Simulation summary

Crystal & Space group & Functional & Result \\
\hline
SrCu5Ga2 & Immm & r²SCAN & CIELAB lightness L* 89; CIELAB a* 1; b* 15; CIE 1976 a,b chroma 15 \\
monoclinic Na$_2$BeB$_2$O$_5$ & C2/c & r²SCAN shifted to the HSE06 gap & threshold energy for direct absorption of 1 per micrometer 7.16 eV; calculated E$_{onset}$ − E$_g$ 0.40 eV; threshold energy for direct absorption of 10 per micrometer 8.29 eV; linear absorption coefficient (direct transitions, 589 nm) 0.00 per μm; theoretical maximum power conversion efficiency of a 0.5 μm thick solar cell from direct absorption 0.0 % \\